First-principles data

An ordered monolayer of the alcohol C8H18O (R-OH → RO* + H*, R = octyl, H* on a surface anion) on clean rutile TiO2(110) slab was studied in rev-vdW-DF2 (remark: not checked against measurements; sensitive to the slab's thickness; a small difference, which magnifies errors; at one density or more, protons moved, so the layer isn't quite the equation's product), where its reaction energy per added molecule (on going from 2.61 to 3.49 per nm², negative if favourable) equals -2.1 eV and its reaction energy per added molecule (on going from 3.49 to 5.23 per nm², negative if favourable) equals -0.8 eV. Within DFT (r2SCAN), a Zn atom (bonded to 4 O; 3.07 Å from the defect) at interstitial H (charge -1; as H on metal; nearest metals Ga at 1.6 Å, Zn at 2.0 Å, Ga at 3.1 Å, Zn at 3.1 Å and Zn at 3.2 Å) in a-Ga-Zn-O (cation ratio Ga:Zn = 5:1) (remark: not checked against measurements; a learned potential made the glass; usually not the lowest form at this charge; includes a lasting rearrangement of the glass; without the cell's charged background, about 0.2 eV higher per unit of positive charge; with the core hole its sign may differ) is found to have an initial-state Zn 1s binding-energy shift (relative to its element's mean in the defect-free film) of -0.03 eV and an initial-state Zn 1s binding-energy shift (relative to the same atom without the defect) of -0.03 eV. CO adsorbed on the Si-terminated NiSi2(111) surface precovered with 10.4 Si atoms/nm² (1.15 nm² of surface per periodic cell) was studied in rev-vdW-DF2 (remark: this method missed its lab check on clean surfaces; it binds differently on the clean surface), where its change in adsorption energy from the clean surface (positive if weaker) equals 0.05 eV. Gd-doped polar orthorhombic HfO2 (Pca2₁) with Gd on 12.5% of cation sites and charge-compensating vacancies on 3.12% of O sites ((001) thin film, in-plane biaxial strain -2%, one Hf28Gd4O62 quasirandom supercell, homogeneous ferroelectric switching along the Pbcm path in which O²⁻ penetrates the cation planes) was studied in r²SCAN+rVV10 (remark: this method missed its lab check; real films switch at far lower fields), where its intrinsic coercive field from the path's steepest slope (forward) equals 21.8 MV/cm and its intrinsic coercive field from the path's steepest slope (backward) equals 17.1 MV/cm. A Zr atom (in C6H18N3Zr; bonded to 3 N, and to 4 O of the surface) of the adsorbed product of the step O-H* + Zr(NMe2)4 → O-Zr(NMe2)3* + HNMe2 on OH-covered β-Ga2O3(010) (terminal hydroxyl density 5.8 nm⁻², bridging hydroxyl density 5.8 nm⁻²) (areal coverage of 0.73 per square nanometer) was studied in PBEsol ΔSCF on r²SCAN+rVV10 geometries (remark: not checked against measurements; the product may have lower forms; less sure for a transition metal in a compound), where its core-level Zr 3d5/2 binding-energy shift (relative to Zr bonded to 4 N in gaseous Zr(NMe2)4) equals 0.34 eV. the first intermediate in the aqueous cleavage of the Si-O bond of Si(OSiH3)3-OH (a cluster model of SiO2) by water (helped by F⁻) (3 further explicit waters, etchant at 1 mol/L, associative path; at this point: adduct) was studied in B3LYP-D4/C-PCM, where its Si-O distance (bond to the leaving group) equals 1.684 Å. Within rev-vdW-DF2, SiHN(CH3)2* dissociation to SiN(CH3)2* and H* on NiSi(010) with mixed Ni/Si termination (indexed with b < a < c) (remark: this method missed its lab check) is found to have an activation barrier from the adsorbed reactant of 0.76 eV. Within RPBE//r²SCAN+rVV10, the etch step (*NH)(*O)Si(OH)2 + H2O(g) + H2O(g) → (*NH)Si(OH)3 + *OH + H2O(g) (H2O breaking the Si-O back bond, with a second H2O as the proton's relay; once the site has reacted with 1 H2O) on amorphous Si2N2O surface with 1.7 NH2/nm², 3.4 OH/nm² and 3.4 NH/nm² (reacting Si initially has nearest neighbors O at 1.62, 1.63 and 1.66 Å and N at 1.71 Å and loses its bond to the one at 1.66 Å, 1.18 nm² cell) (remark: not checked against measurements; one patch of a glass that a learned potential made; one site of one small amorphous model; the surface is metastable, as it has a lower form) is found to have a co-adsorption energy of both molecules before reaction (negative if bound) of -0.71 eV and a reaction energy (from the separated reactants to the separated products, at the best site found) of -0.25 eV. Within r²SCAN+rVV10, the TiN/o-HfO2/TiN stack in short circuit ((001)-oriented Pca2_1 film, Ti-terminated (111) electrodes) (8 cation planes thick, rock-salt TiN strained to fit the film, abrupt single-domain model, polarization counted from cubic fluorite, with 1/2 O added for each outermost cation at its top interface, polarized away from the top interface) (remark: the same calculation in HSE06 missed its lab check) is found to have an electron barrier (interface that the polarization points away from) of 0.98 eV, an electron barrier (interface that the polarization points toward) of 1.33 eV, a hole barrier (interface that the polarization points away from) of 4.01 eV and a hole barrier (interface that the polarization points toward) of 3.66 eV. a single gold atom supported on bare m-HfO2(-111) was studied in transition-state theory on rev-vdW-DF2 with r²SCAN+rVV10's prefactor (remark: the same calculation in r2SCAN+rVV10 missed its lab check on barriers), where its rate per path of hopping in the easiest direction (25 °C) equals 9.2e+06 s⁻¹, its rate per path of hopping in the easiest direction (100 °C) equals 1.1e+08 s⁻¹, its rate per path of hopping in the easiest direction (250 °C) equals 1.8e+09 s⁻¹ and its rate per path of hopping in the easiest direction (400 °C) equals 8.6e+09 s⁻¹. Within DFT (r2SCAN), a W atom (bonded to 1 O at 2.16 Å, 1 Si at 2.61 Å and 8 W at 2.65 to 3.25 Å; 2.0 Å from the defect's centre; in the electrode's outer plane) at an O vacancy (1.7 Å into the amorphous SiO2 from the electrode's outer plane) in a stack of metal-insulator-metal stack (amorphous SiO2, W(110) electrodes, O excess of 1.8 atoms/nm²) (remark: one small model of the interface; the stack has a lower, rebuilt form) is found to have a Bader charge of W (ground state) of 0.22 e. tetragonal (P42/nmc) HfO2 with La on 6.25% of the cation sites and P on 6.25% of the cation sites (stress-free, one quasi-random Hf28La2P2O64 cell) was studied in r²SCAN+rVV10 (remark: this method missed its lab check; the tetragonal cell is distorted, and is tetragonal only on average; the cell is held, and may deform if free; functionals disagree widely), where its mean static permittivity (at fixed strain) equals 59.2, its lowest principal static permittivity (at fixed strain) equals 24.5, its middle principal static permittivity (at fixed strain) equals 60.1 and its highest principal static permittivity (at fixed strain) equals 93.0. Within RPBE ΔSCF on r²SCAN+rVV10 geometries, a C atom (bonded to H and 2 C, and to Cu of the surface) of intact adsorbed hexafluoroacetylacetone (enol) on clean (100) surface of copper (areal coverage of 0.99 per square nanometer) (remark: not checked against measurements) is found to have a core-level C 1s binding-energy shift (relative to C bonded to H and 2 C in gaseous Hhfac, after adding the adsorbate-free surface's work function) of -2.88 eV. Within r²SCAN with HSE06 band edges, a germanium dopant on a selenium site in Zn4SeS3 (P-43m, No. 215) (ordered structure, atoms exchanged with the bulk elements) (remark: not checked against measurements) is found to have a formation energy with Fermi level in mid gap of 4.20 eV and a most stable charge with Fermi level in mid gap of 0.00 e. The etch step H(g) → H (on its neighbour C), with the surface's C-C parted (the first reaction of H• near the C-C back bond of (*C)2(*CH)CH) on 2×1 dimer-reconstructed diamond(100) surface, one H per dimer atom (simulation cell with a 1.01 nm² cross-section parallel to the surface) was studied in r²SCAN+rVV10, where its length of the new C-H bond in the product equals 1.09 Å. A pair made of a fluorine dopant on an oxygen site and a fluorine dopant on an oxygen site in θ-Al2O3 (charge +1, spin 1/2, on the O site with 3 Al at a mean 1.83 Å and the O site with 3 Al at a mean 1.79 Å, about C1 symmetry, nucleus: Al with 2 O at 1.76 to 1.77 Å and 2 F at 1.85 to 1.90 Å, with the most spin) was studied in PBEsol on HSE06 geometries (remark: this charge is never the stable one), where its quadrupole coupling eQVzz/h of ²⁷Al equals 17.0 MHz and its net spin on the atom (in its Voronoi cell) equals 0.304 electrons. Within HSE06 on r²SCAN geometries, an O atom (bonded to 3 In and 1 Zn; 3.82 Å from the defect) at an O vacancy (charge 0; the missing O was bonded to 1 In and 2 Ga; nearest metals Ga at 1.1 Å, Ga at 1.7 Å, In at 2.6 Å, In at 3.0 Å and Zn at 3.3 Å) in amorphous In-Ga-Zn-O (In:Ga:Zn = 2:1:1) (remark: such values missed their lab check; a learned potential made the glass; the sign means little, as η is near 1) is found to have a quadrupole coupling C_Q of ¹⁷O of -2.52 MHz. Within DFT (r2SCAN), a Ga atom (bonded to 4 O; 3.34 Å from the defect) at an O vacancy (charge +2; the missing O was bonded to 2 In and 1 Ga; nearest metals In at 2.2 Å, Ga at 2.8 Å, In at 3.0 Å, Zn at 3.2 Å and Ga at 3.3 Å) in amorphous In-Ga-Zn-O (In:Ga:Zn = 1:3:2) (remark: such values missed their lab check; a learned potential made the glass) is found to have a quadrupole coupling C_Q of ⁷¹Ga of 14.5 MHz and a field-gradient asymmetry η of 0.79. Within optB88-vdW on rev-vdW-DF2 geometries, an ordered monolayer of the sulfonic acid C6H6O3S (R-SO3H → RSO3* + ½ H2, R = phenyl) on bare Au(111) (4.58 molecules per nm², 2 per cell) (remark: not checked against measurements; noisy by about 0.05 eV; without the herringbone reconstruction) is found to have a work function of the uncoated surface of 5.50 eV. Ga on In's site next to interstitial F in bixbyite In2O3 (Ia-3) (charge 0, spin 1/2, on the In site with 6 O at a mean 2.18 Å, about C1 symmetry, nucleus: O with 1 Ga at 1.95 Å and 2 In at 2.24 to 2.32 Å, with the most spin) was studied in hybrid DFT (HSE06), where its isotropic ¹⁷O hyperfine coupling a equals -52.9 MHz, its axial ¹⁷O hyperfine coupling b (A∥ = a + 2b) equals -128 MHz, its quadrupole coupling eQVzz/h of ¹⁷O equals -12.9 MHz, its field-gradient asymmetry η equals 0.25, its net spin on the atom (in its Voronoi cell) equals 0.847 electrons and its net s spin on the atom (in its PAW sphere) equals 0.013 electrons. the aqueous cleavage of the Si-O bond of Si(OH)3-OC(O)CH3 (a cluster model of deposited SiO2) by water (helped by H3PO4) (plus 3 explicit H2O, etchant conc. 1 M, proceeding associatively) was studied in PBE0-D3(BJ)/SMD//B3LYP-D4 (remark: this method missed its lab check), where its Gibbs energy of the reactant complex relative to the separated reactants (25 °C) equals 5.0 kJ/mol, its Gibbs energy of the first intermediate relative to the separated reactants (adduct, 25 °C) equals 34.2 kJ/mol, its Gibbs energy of the second intermediate relative to the separated reactants (adduct, 25 °C) equals 27.0 kJ/mol, its Gibbs energy of the third transition state relative to the separated reactants (Si-O breaks, 25 °C) equals 39.6 kJ/mol and its Gibbs energy of the product complex relative to the separated reactants (25 °C) equals -13.9 kJ/mol. One N atom captured by the Ti monovacancy in RuTi (Pm-3m, No. 221) was studied in DFT (r2SCAN) (remark: not checked against measurements), where its log10 of the vacancies per host atom needed to trap half of the N (100 °C) equals -6.8, its log10 of the vacancies per host atom needed to trap half of the N (400 °C) equals -4.2 and its log10 of the vacancies per host atom needed to trap half of the N (800 °C) equals -3.0. Within r²SCAN + transition-state theory with a kT/h prefactor, near-interface O vacancy in Al2O3/GaN(0001) (1.1 Å into the amorphous Al2O3 from interface 1, the Ga face, (0001), of GaN against Al2O3, total charge +2, reaction: H in the O vacancy + H on a nearby anion → the vacancy + H2) (remark: one path at one site in one model; not checked against measurements) is found to have a log10 of the zero-point-corrected forward rate per second (at 125 °C) of 7.4, a log10 of the zero-point-corrected forward rate per second (at 400 °C) of 9.9, a log10 of the zero-point-corrected reverse rate per second (at 125 °C) of 7.9 and a log10 of the zero-point-corrected reverse rate per second (at 400 °C) of 10.2. Within DFT (r2SCAN), manganese diffusion via vacancies in Ta2AlC (P63/mmc, No. 194) (substituting for Al, as a complex with a vacant Al site) (remark: not checked against measurements) is found to have a solute-vacancy binding energy (positive if they attract) of -0.10 eV. RuCp2 adsorbed on AlN(10-10), with one NH2 on each top Al and one H on each top N (coverage 1.08 per nm², intact) was studied in r²SCAN+rVV10, where its net Bader charge on the adsorbate equals -0.01 e and its vacuum level shift on adsorption equals -0.12 eV. the reaction RuH2(PF3)4* → RuH2(PF3)3* + PF3* on Al-terminated RuAl(100) precovered with 1.9 CH3CH(CH2)CH3 per nm² (1.61 nm² of surface per periodic cell) was studied in harmonic transition-state theory on rev-vdW-DF2 (remark: this method missed its lab check on clean surfaces' barriers; an adsorbed state may be short-lived; may be too fast, as any rise to the separated fragments isn't counted; further bonds break past the saddle), where its log10 of the forward rate constant in s⁻¹ (200 °C) equals 7.9, its log10 of the forward rate constant in s⁻¹ (300 °C) equals 8.9 and its log10 of the forward rate constant in s⁻¹ (400 °C) equals 9.6. Rh(acac)(cod) adsorbed on Rh(111) precovered with 5.1 O per nm² (1.57 nm² cell, acac: acetylacetonate, cod: 1,5-cyclooctadiene) was studied in optB88-vdW//rev-vdW-DF2 (remark: the same calculation in rev-vdW-DF2 missed its lab check on clean surfaces), where its adsorption energy (negative if bound) equals -2.01 eV and its change in adsorption energy from the clean surface (positive if weaker) equals 0.74 eV. Mo substituting for Al at the (112)[1-10] symmetric tilt grain boundary in θ-CuAl2 (one solute atom per 0.83 nm²) was studied in DFT (PBEsol) (remark: not checked against measurements; the fracture surfaces are metastable), where its Rice-Wang change in the work of separation per solute atom (negative if embrittling) (solute at its most stable site on either fracture surface) equals 0.25 eV. A phosphorus interstitial defect in GaAs (1×10²⁰ cm⁻³ of defects in the -1 charge state, neglecting phonon-carrier scattering) was studied in HSE06 (partly with r²SCAN force constants) + T-matrix and Boltzmann transport (remark: the same calculation in r2SCAN missed its lab check on dopants that give free carriers; the defect's scattering is probably a little low; from a small supercell, whose images affect the defect strongly), where its lattice thermal conductivity at 200 K equals 26.7 W/(m K), its lattice thermal conductivity at 400 K equals 16.5 W/(m K) and its lattice thermal conductivity at 600 K equals 12.1 W/(m K). Interstitial Pt in cristobalite-like GeSe2 (I-42d) was studied in G0W0@r²SCAN + r²SCAN+rVV10 relaxation energies (remark: a lower state may be missing; spin-orbit coupling matters here, and is left out; less sure for a partly filled d or f shell; not converged with the cell's size; not checked against measurements), where its transition level above valence band (+2/+1) equals 0.39 eV and its transition level above valence band (+1/0) equals 0.66 eV. Within rev-vdW-DF2, an ordered monolayer of the phosphonic acid C11H25O4P (R-PO(OH)2 → RPO3H* + H*, R = 11-hydroxyundecyl, H* on a surface anion) on clean monoclinic ZrO2(-111) (remark: not checked against measurements; a small difference, which magnifies errors; at one density or more, a proton has passed between the heads, so the equation gives their average form; at one density or more, protons moved, so the layer isn't quite the equation's product) is found to have a reaction energy per added molecule (on going from 2.25 to 4.51 per nm², negative if favourable) of -2.8 eV. a free-standing (101) film of 5 cation layers cut from tetragonal (P42/nmc) Hf0.5Zr0.5O2 (indexed on a 3.6 × 3.6 × 5.2 Å cell, Hf and Zr in alternate planes, with 3 NH3 taken up on each face per 45 Å² cell) was studied in PBEsol on r²SCAN+rVV10 geometries (remark: not checked against measurements; it may have no barrier to the lower form; only metastable), where its surface energy (mean of both faces, relative to the crystal and free NH3 at 0 K) equals 0.23 J/m2.